Calculated properties

the product complex of the gas-phase ligand exchange RhCl(PF3)2 + AlH3 → RhH(PF3)2 + AlH2Cl, singlet by ωB97M-V//ωB97X-D3(BJ) (remark: not checked against measurements) => 298 K enthalpy referenced to the isolated reactants -284.4 kJ/mol
the reactant complex of the gas-phase ligand exchange Ta(CH3)3Cl2 + BH3 → TaH(CH3)3Cl + BH2Cl, singlet by PW6B95-D3(BJ)//ωB97X-D3(BJ) (remark: not checked against measurements) => 298 K enthalpy referenced to the isolated reactants -122.4 kJ/mol
post-reaction complex of the silylation TiF4 + SiH2Cl2 → Ti(SiHCl2)F3 + HF in the gas phase, total electron spin 0 by PW6B95-D3(BJ)//ωB97X-D3(BJ) (remark: not checked against measurements) => 298 K enthalpy referenced to the isolated reactants 153.5 kJ/mol
the product complex of the gas-phase protolysis Cu(iPr-amd) + HCl → CuCl + HiPr-amd, singlet; HiPr-amd: N,N'-diisopropylacetamidine, iPr-amd: N,N'-diisopropylacetamidinate by PW6B95-D3(BJ)//ωB97X-D3(BJ) (remark: not checked against measurements) => 298 K enthalpy referenced to the isolated reactants -271.5 kJ/mol